Computed values

Crystal	Space group	Case	Method	Remark	Result
YAl2	Fd-3m, #227	complex of one Al atom on an Y site and one Y vacancy	RPBE	not checked against measurements	association energy (Y vacancy and Al on Y's site, positive means attraction) -0.09 eV
O vacancy near the (1-100)-oriented 4H-SiC/SiO2 interface	-	3.2 Å from interface 2 in a-SiO2, coordinated by 2 Si	HSE06 hybrid DFT	one site in one model	total spin magnetization in charge state 0 0.00 μB; nearest Si–Si spacing across the vacancy for q = 0 2.63 Å
Ta2N	P-31m, #162	Al at the N position, energetically preferred site among the inequivalent ones	PBEsol on r2SCAN geometries	not checked against measurements	solution energy of Al relative to bulk Al and N2 7.55 eV
MoSi2	-	surface step with line direction [1-10] on the (110) plane, C11b structure, unreconstructed, one layer high, from the vicinal (1 1 -1) surface with terraces 7.8 Å wide, third lowest-energy edge termination in PBEsol at midway chemical potentials, whose least coordinated atom is Mo with 5 neighbours, with 1 fewer Si atom per period than the crystal and its terraces would have	DFT (PBEsol)	the same calculation in r2SCAN+rVV10 missed its lab check	E_step per period (μ halfway between the pure-element limits) 1522 meV; ledge energy per unit length at the centre of the chemical potential window set by the pure elements 337.2 meV/Å; E_step per period (Mo-rich, μ_Mo = μ of pure Mo) 1069 meV; E_step per period (Si-rich, μ_Si = μ of pure Si) 1974 meV
zinc-blende SiC	-	Be at the Si position, charge state -2, free-carrier scattering neglected, defect concentration 1 × 10²⁰ cm⁻³	r2SCAN + T-matrix and Boltzmann transport	this method missed its lab check on dopants that give free carriers; the defect's scattering is probably a little low; the change in the bonds probably reaches beyond the atoms calculated	200 K lattice thermal conductivity 671 W m-1 K-1; 400 K lattice thermal conductivity 280 W m-1 K-1; 600 K lattice thermal conductivity 180 W m-1 K-1
the gas-phase dissociative electron attachment e⁻ + InMe2(OSiH3) → InMe(OSiH3)⁻ + CH3	-	-	ωB97M-V//ωB97X-D3(BJ)	not checked against measurements	thermochemical threshold E_th(0 K) 0.64 eV
reaction Rh(acac)(CO)2(g) + 3 NH3(g) → Rh(s) + 3 HCN(g) + 4 CO(g) + 13/2 H2(g)	-	acac: acetylacetonate	ωB97M-V with measured sublimation enthalpies	this method missed its lab check	298 K reaction enthalpy 7.78 eV
amorphous-phase InGaZnO4	-	Ga atom (bonded to 4 O and 1 H; to 4 O without the defect; 1.90 Å from the defect) at interstitial H (charge -1; as H on metal; nearest metals Zn at 1.6 Å, Ga at 1.9 Å, Zn at 2.7 Å, Zn at 3.0 Å and Zn at 3.6 Å)	r2SCAN meta-GGA	such values missed their lab check; a learned potential made the glass; usually not the lowest form at this charge	⁷¹Ga quadrupole coupling constant (C_Q) -23.8 MHz; EFG tensor asymmetry 0.34
wurtzite ZnO	P63mc, #186	Mo at the Zn position, most stable geometry for each charge state	DD-r2SCAN	not checked against measurements	P_min (q = +2, E_F at VBM), lowest principal value of the elastic dipole tensor P_ij (P > 0 for expansion) 6.5 eV; elastic dipole P_mid (intermediate eigenvalue, positive for outward expansion of the crystal), charge +2, E_F = VBM 13.5 eV; elastic dipole tensor, max. principal value (q = +2, E_F at VBM, > 0 for expansion) 13.5 eV
cleavage of hydrogen from surface-bound CHCHCHC, with CCHCHC and H both staying adsorbed, on NbSi2(10-12) terminated by silicon	-	-	RPBE//rev-vdW-DF2	not checked against measurements	reaction energy with each species adsorbed separately 0.19 eV
Ir3Ge7	Im-3m, #229	cell and coordinates from the r²SCAN meta-GGA	PBEsol + Boltzmann transport with a constant mean free path	the same calculation in r2SCAN missed its lab check	effective carrier density derived from the magnitude of the averaged Hall coefficient at 295 K 0.0964 ×10²² cm⁻³; Hall mobility per nm of mean free path at 295 K 7.45 cm²/Vs
amorphous Ga2O3	-	nearest metal to an H on metal at interstitial H (charge -1)	HSE06 ΔSCF on r2SCAN geometries	not checked against measurements; a learned potential made the glass; without the cell's charged background, about 0.2 eV higher per unit of positive charge; some sites aren't minima in HSE06; some sites include a lasting rearrangement of the glass; most sites probably have a lower form	Ga 2p core-level shift (CLS) averaged over 16 Ga sites and referenced to the mean Ga binding energy in the defect-free film -0.38 eV; Ga 2p BE shift vs. the defect-free film's Ga mean (lowest of 16 Ga sites) -0.92 eV; E_b(Ga 2p, highest of 16 Ga sites) − E_b(Ga 2p, defect-free film mean) 0.11 eV; Ga 2p core-level binding energy shift relative to the Ga average in the defect-free film, averaged over the 9 sites bonded to 3 O and 1 H -0.23 eV; Ga 2p core-level binding energy shift relative to the Ga average in the defect-free film, averaged over the 6 sites bonded to 4 O and 1 H -0.50 eV
NiAs-type PtSb	P63/mmc	r2SCAN structure	PBEsol + Boltzmann transport with a constant mean free path	the same calculation in r2SCAN missed its lab check	effective carrier density derived from the magnitude of the averaged Hall coefficient at 295 K 4.70 ×10²² cm⁻³; Hall mobility per nm of mean free path at 295 K 1.28 cm²/Vs
Heusler InNi2Mg	-	cell and coordinates from the r²SCAN meta-GGA	DFT (PBEsol)	-	ρ₀ × λ, isotropic constant electron mean free path 7.54 ×10⁻¹⁶ Ω m²
interstitial Cl in a stack of orthorhombic Hf0.5Zr0.5O2 between TiN(111) electrodes with 5.6 more O per nm²	-	1.5 Å from the outermost electrode layer at interface 1, areal density 6.3×10¹³ cm⁻²	HSE06 hybrid DFT	one site in one model; the defect moves or rebonds away from this site; run without spin; not checked against measurements	formation energy with E_F at the electrode Fermi level, relative to Cl2 molecules 0.11 eV
CoW2B2	Immm, #71	orientation-averaged, single crystal, diffuse surface scattering (p = 0)	r2SCAN + a Boltzmann size-effect model	not checked against measurements; its bulk resistivity comes from a calculation that missed its lab check	resistivity of a 5 nm wide square wire at 295 K 40.9 μΩ-cm; resistivity of a 10 nm wide square wire at 295 K 29.5 μΩ-cm; resistivity of a 20 nm wide square wire at 295 K 23.9 μΩ-cm; resistivity of a 50 nm wide square wire at 295 K 20.7 μΩ-cm
an O vacancy with added F near the interface of amorphous Al2O3 on amorphous InGaZnO4	-	0.7 Å into the amorphous InGaZnO4 from interface 2	HISS	one site in one model; shallow levels aren't counted	stable charge q between the valence and conduction band edges of a-InGaZnO4 1 e
ordered Si0.5Ge0.5	F-43m, #216	Ge recoil, PKA coordinated by 4 Si, 144-atom supercell, 0 K, recoil direction [1 0.08 0.09], 55° from the direction to a bonded neighbor, impact parameter 1.4 Å with the Si atom 4.4 Å ahead, single trajectory, PKA energy 20.6 eV	PBEsol on r2SCAN geometries	not checked against measurements	stored energy of the relaxed damage 5.36 eV
amorphous SiO2 with 4.1 OH per 100 Å² of surface	-	reaction C4H12NOSi* + H* → C4H13NOSi at a full inhibitor layer of bis(dimethylamino)dimethylsilane (bound by SiMe2(NMe2)2 + H* → SiC4H12N* + C2H7N; 2.1 per nm²), in-plane cell area 1.45 nm²	transition-state theory on r2SCAN+rVV10	this method missed its lab check on layers' densities and losses; one patch of a glass that a learned potential made; the adsorbed product is no minimum; the slab has a lower form	activation energy from the local Arrhenius slope for gaseous product desorption at 250 °C 0.50 eV; log10 of the prefactor of desorption of the gaseous product in s⁻¹ at 250 °C 17.8; log10 of the desorption rate constant of the gaseous product in s⁻¹ at 250 °C 13.0
V + Co system (two neutral atoms in free space)	-	lowest state found, referenced to the free atoms	scalar-relativistic PBE0	not checked against measurements	pair interaction energy at an interatomic distance of 1.1 Å 30.47 eV; pair interaction energy at an interatomic distance of 1.2 Å 16.14 eV; pair interaction energy at an interatomic distance of 1.3 Å 8.005 eV; pair interaction energy at an interatomic distance of 1.4 Å 3.646 eV; pair interaction energy at an interatomic distance of 1.5 Å 1.433 eV; pair interaction energy at an interatomic distance of 1.6 Å 0.386 eV
pristine RuAl(110)	-	N atom (bonded to 2 H and C, and to Ru of the surface) of intact adsorbed aniline, at a coverage of 1.00/nm²	PBEsol ΔSCF on r2SCAN+rVV10 geometries	not checked against measurements	core-level N 1s binding-energy shift (relative to N bonded to 2 H and C in gaseous aniline, after adding the adsorbate-free surface's work function) -0.06 eV
reactant-side complex on the gas-phase pathway from HfI4 + cyclo[OSiH2OSiH2] to Hf(OSiH2OSiH2I)I3	-	singlet; second reactant: a molecular model of a siloxane ring of two Si; surface modeled: silica	ωB97X-D3(BJ)	-	d(Hf–I) for the bond broken by the reaction 2.72 Å; MBO of the Hf–I bond that breaks in the reaction 1.00; d(Si–O) for the bond broken by the reaction 1.73 Å; MBO of the Si–O bond that breaks in the reaction 0.81; Hf-O bond distance (bond that forms during the reaction) 2.18 Å; bond order (Mayer) of the Hf–O bond formed on going from reactants to products 0.42
amorphous multicomponent oxide with In, Ga and Zn cations in a mole ratio of 2:1:2	-	In atom (neighbours O at 2.03, 2.13, 2.17 and 2.35 Å; nearest metal In at 3.00 Å; 2.27 Å from the defect) with the most spin in its sphere at an O vacancy (charge +1; the missing O was bonded to 2 In and 2 Zn; nearest metals In at 2.3 Å, In at 2.3 Å, Zn at 2.7 Å, Zn at 3.1 Å and In at 3.7 Å)	HSE06 on r2SCAN geometries	a learned potential made the glass; it may ionize in a larger cell; this form is never the stable one in HSE06	N_s↑ − N_s↓ in the atom's PAW sphere 0.150 electrons; p spin population ρ_p inside the atom's PAW sphere 0.064 electrons; d component of the site-projected spin magnetisation (PAW sphere) 0.000 electrons
gaseous GeCl2(NEtMe)	-	name: dichloro(ethylmethylamido)germanium	B2GP-PLYP-D3(BJ)//ωB97X-D3(BJ)	not checked against measurements; the ion is at best metastable	adiabatic ionization potential 7.22 eV
amorphous In-Ga-Zn oxide (In:Ga:Zn = 1:3:6)	-	Zn atom (neighbours O at 1.94, 2.05, 2.09, 2.16 and 2.20 Å; nearest metal Zn at 2.75 Å), defect-free, quenched sample 2	LAK ΔSCF on r2SCAN geometries	not checked against measurements; a learned potential made the glass	zinc 2p core-level binding energy minus its mean value in the film without defects 0.02 eV
m-HfO2	-	La at the Hf position, charge +1, spin 1, about C1 symmetry, nucleus: Hf with 7 O at 2.02 to 2.45 Å, 2.05 Å from the atom with the most spin	PBEsol on HSE06 geometries	a lower, rearranged state exists; the isotropic part lacks core polarization	¹⁷⁷Hf isotropic hyperfine parameter a_iso -7.34 MHz; axial hyperfine constant b of hafnium-177 with A∥ = a + 2b -0.35 MHz
V_O filled by two H in amorphous In-Ga-Zn-O, In:Ga:Zn = 5:1:3	-	averaged over sites	r2SCAN meta-GGA	a learned potential made the glass; not checked against measurements; the RPA puts such levels lower in energy	(+2/0) CTL below the CBM -1.10 eV; thermodynamic transition level ε(+2/0) measured downwards from the CBM, after any downhill hop in each charge state -0.97 eV
gaseous CrOBr2	-	name: dibromooxochromium	ωB97M-V//ωB97X-D3(BJ)	not checked against measurements	vertical electron affinity 2.75 eV; EA_adiab 3.19 eV
RhAl	Pm-3m	V on Al's site at the antiphase boundary on (110), with a shift of 1/2[1-11], after sliding sideways from the ideal structure	r2SCAN meta-GGA	-	Bader charge of V at the site nearest the fault plane 1.23 e; nearest-neighbor distance of V on the site nearest the fault plane 2.465 Å; Bader charge of V far from the fault 1.13 e; d_NN(V) far from the fault 2.611 Å; relaxation volume Ω_rel in the bulk-like region distant from the fault 2.1 Å3
AlCl on Mo(321)	-	-	optB88-vdW//rev-vdW-DF2	the same calculation in rev-vdW-DF2 missed its lab check on binding energies	adsorption free energy in the harmonic approximation at 200 °C and 10 Pa -2.26 eV; adsorption free energy in the harmonic approximation at 300 °C and 10 Pa -2.02 eV; adsorption free energy in the harmonic approximation at 400 °C and 10 Pa -1.78 eV
amorphous Ga-Zn oxide (Ga:Zn = 1:5)	-	Zn atom (bonded to 4 O at 1.91 to 2.13 Å), defect-free, quenched sample 2	LAK on r2SCAN geometries	such values missed their lab check; a learned potential made the glass	electric quadrupole interaction constant C_Q(⁶⁷Zn) 22.1 MHz
amorphous In-Zn oxide (In:Zn = 2:1)	-	In atom (bonded to 6 O; to 5 O without the defect; 2.55 Å from the defect) at interstitial H (charge -1; as a hydroxyl; nearest metals In at 2.5 Å, In at 2.8 Å, In at 2.8 Å, In at 3.1 Å and In at 3.4 Å)	HSE06 on r2SCAN geometries	such values missed their lab check, which had only other elements; a learned potential made the glass; metals trap two of the electrons, and in HSE06 such forms are almost never as stable as charge +1; includes a lasting rearrangement of the glass	C_Q (e²qQ/h) of ¹¹⁵In 120 MHz